Calculated properties

When an O atom (bonded to 2 In, 1 Ga and 1 Zn; 3.98 Å from the defect) at interstitial H (charge -1; as H on metal; nearest metals Zn at 1.9 Å, In at 1.9 Å, Zn at 2.2 Å, Zn at 2.5 Å and Zn at 3.2 Å) in amorphous 1:1:4 indium-gallium-zinc oxide is calculated with r2SCAN (remark: not checked against measurements; a learned potential made the glass; usually not the lowest form at this charge; includes a lasting rearrangement of the glass; without the cell's charged background, about 0.2 eV higher per unit of positive charge; with the core hole its sign may differ), the O 1s binding energy shift in the initial-state approximation, relative to the O mean in the pristine film is -0.07 eV and the initial-state O 1s core-level shift (CLS) from the same atom's binding energy in the pristine structure is -0.08 eV.

We ran r2SCAN on an O atom (bonded to 2 In, 1 Ga and 1 Zn; 3.87 Å from the defect) at an O vacancy with one H 2.1 Å away (charge -1; as H on metal; the missing O was bonded to 2 In and 1 Ga; the metals nearest to the vacant site are Ga at 1.5 Å, In at 1.7 Å, In at 2.3 Å, Ga at 3.8 Å and In at 3.9 Å) in amorphous 2:1:1 indium-gallium-zinc oxide (remark: not checked against measurements; a learned potential made the glass; metals trap two of the electrons, and in HSE06 such forms are almost never as stable as charge +1; without the cell's charged background, about 0.2 eV higher per unit of positive charge; with the core hole its sign may differ) and found that its O 1s binding energy shift in the initial-state approximation, relative to the O mean in the pristine film is 0.10 eV and its initial-state O 1s core-level shift (CLS) from the same atom's binding energy in the pristine structure is 0.08 eV.

We ran r2SCAN on an O atom (bonded to 2 In and 1 Ga; 3.78 Å from the defect) at interstitial H (charge -1; as a hydroxyl; nearest metals Ga at 2.5 Å, Ga at 2.6 Å, In at 2.6 Å, Ga at 2.8 Å and In at 2.8 Å) in amorphous In-Ga oxide (In:Ga = 1:2) (remark: not checked against measurements; a learned potential made the glass; metals trap two of the electrons, and in HSE06 such forms are almost never as stable as charge +1; includes a lasting rearrangement of the glass; without the cell's charged background, about 0.2 eV higher per unit of positive charge; with the core hole its sign may differ) and found that its O 1s binding energy shift in the initial-state approximation, relative to the O mean in the pristine film is -0.26 eV and its initial-state O 1s core-level shift (CLS) from the same atom's binding energy in the pristine structure is -0.12 eV.

When an O atom (bonded to 2 Ga and 2 Zn; 3.13 Å from the defect) at an O vacancy holding two H (charge +2; as one H on metal and a hydroxyl; the missing O was bonded to 1 Ga and 3 Zn; nearest metals Zn at 1.8 Å, Zn at 1.9 Å, Ga at 2.2 Å, Zn at 2.9 Å and Ga at 3.3 Å) in amorphous 1:3:2 indium-gallium-zinc oxide is calculated with r2SCAN (remark: not checked against measurements; a learned potential made the glass; without the cell's charged background, about 0.2 eV higher per unit of positive charge; with the core hole its sign may differ), the O 1s binding energy shift in the initial-state approximation, relative to the O mean in the pristine film is 0.96 eV and the initial-state O 1s core-level shift (CLS) from the same atom's binding energy in the pristine structure is -0.02 eV.

When an O atom (bonded to 2 Ga and 1 Zn; 3.99 Å from the defect) at interstitial H (charge -1; as a hydroxyl; nearest metals Ga at 2.5 Å, Zn at 2.6 Å, Zn at 2.8 Å, Zn at 2.8 Å and Ga at 3.1 Å) in amorphous gallium zinc oxide with an atomic Ga:Zn ratio of 1:1 is calculated with r2SCAN (remark: not checked against measurements; a learned potential made the glass; metals trap two of the electrons; includes a lasting rearrangement of the glass; without the cell's charged background, about 0.2 eV higher per unit of positive charge; with the core hole its sign may differ), the O 1s binding energy shift in the initial-state approximation, relative to the O mean in the pristine film is 0.21 eV and the initial-state O 1s core-level shift (CLS) from the same atom's binding energy in the pristine structure is 0.14 eV.

We ran r2SCAN on an O atom (bonded to 1 In, 1 Ga and 2 Zn; 3.33 Å from the defect) at an O vacancy (charge 0; the missing O was bonded to 1 In, 1 Ga and 1 Zn; nearest metals In at 2.3 Å, Zn at 2.3 Å, Ga at 2.6 Å, Ga at 2.6 Å and Zn at 3.2 Å) in amorphous In-Ga-Zn oxide (In:Ga:Zn = 1:4:1) (remark: not checked against measurements; a learned potential made the glass; it may ionize in a larger cell; includes a lasting rearrangement of the glass; with the core hole its sign may differ) and found that its O 1s binding energy shift in the initial-state approximation, relative to the O mean in the pristine film is -0.22 eV and its initial-state O 1s core-level shift (CLS) from the same atom's binding energy in the pristine structure is -0.21 eV.

We ran r2SCAN on an O atom (bonded to 3 In and 1 Zn; 2.72 Å from the defect) at an O vacancy holding one H (charge -1; as H on metal; the missing O was bonded to 1 In and 3 Zn; nearest metals Zn at 1.3 Å, In at 2.0 Å, Zn at 2.1 Å, Zn at 2.3 Å and Zn at 3.1 Å) in amorphous indium zinc oxide with an atomic In:Zn ratio of 1:3 (remark: not checked against measurements; a learned potential made the glass; it may ionize in a larger cell; metals trap two of the electrons, and in HSE06 such forms are almost never as stable as charge +1; without the cell's charged background, about 0.2 eV higher per unit of positive charge; with the core hole its sign may differ) and found that its O 1s binding energy shift in the initial-state approximation, relative to the O mean in the pristine film is -0.08 eV and its initial-state O 1s core-level shift (CLS) from the same atom's binding energy in the pristine structure is -0.09 eV.

We ran r2SCAN on an O atom (bonded to 3 In and 1 Zn; 3.55 Å from the defect) at an O vacancy (charge 0; the missing O was bonded to 3 In; nearest metals In at 1.6 Å, In at 1.7 Å, In at 2.0 Å and In at 3.8 Å) in amorphous indium zinc oxide with an atomic In:Zn ratio of 5:1 (remark: not checked against measurements; a learned potential made the glass; with the core hole its sign may differ) and found that its O 1s binding energy shift in the initial-state approximation, relative to the O mean in the pristine film is 0.06 eV and its initial-state O 1s core-level shift (CLS) from the same atom's binding energy in the pristine structure is 0.11 eV.